{"formula": "the reaction Rh(EtCp)(chd)* → Rh(cyclo[CH2CHCHCHCHCH])(EtCp)* + H* on Rh(211) precovered with 7.3 CO per nm²", "case": "1.78 nm² cell, chd: 1,3-cyclohexadiene", "xc": "RPBE//rev-vdW-DF2", "remark": "the barrier may be far too high, as the path may not begin at the reactant's lowest pose; the barrier may be too low, as DFT didn't follow the whole path", "TS energy vs. gas-phase reactant [eV]": 3.15}
{"formula": "zircon-type hafnium silicate", "case": "F_O-V_O complex, charge 0, spin 1/2, about Cs symmetry, nucleus: F with 2 Hf at 2.06 to 2.27 Å and 1 Si at 2.35 Å, part of the defect, 2.35 Å from the atom with the most spin", "xc": "PBEsol on HSE06 geometries", "remark": "this charge is never the stable one", "Voronoi spin population of the atom [electrons]": 0.060}